First-principles data

hcp Rh (#194) by GGA-PBEsol -> density of states within about 0.2 eV of the Fermi level 1.627 states/eV per atom
TiW2 (#69) by r2SCAN+rVV10 -> density of states within about 0.2 eV of the Fermi level 0.943 states/eV per atom, mean Fermi velocity 4.606 10⁵ m/s
rock-salt TiN (Fm-3m), (001) surface, 18.8 Å film by GGA-PBE -> density of states within about 0.2 eV of the Fermi level 0.387 states/eV per atom
AuTlSe2 (#119) by r²SCAN -> density of states within about 0.2 eV of the Fermi level 0.732 states/eV per atom, mean Fermi velocity 3.958 10⁵ m/s